DFT results

According to TASK, MoCa₂SeO₈ in I4̄ (remark: doubtful) has a m_e* of 7.28 mₑ.
At the TASK level, caesium auride oxide in Pm3̄m shows a m_e* of 0.48 mₑ.
At the mBEEF level, LaSeO₃F in P1̄ (remark: doubtful) shows a m_e* of 3.15 mₑ.
At the r2SCAN+SOC level, Al₇P₅Sb₂ in R3m (remark: doubtful: the gap is so narrow that the bands may be inverted) shows a m_e* of 0.34 mₑ.
According to HSE06, PtSnHfS₆ in P3m1 has a m_e* of 0.52 mₑ.
According to LDA, LaIn2SbTe6 in Pm has a m_e* of 0.24 mₑ.
At the r2SCAN+D3(BJ) level, ZrAgPO₅ in C2/c shows a m_e* of 0.55 mₑ.
At the TM level, Ga₅ScN₆ in Cm (remark: doubtful: the cell isn't fully relaxed) shows a m_e* of 0.20 mₑ.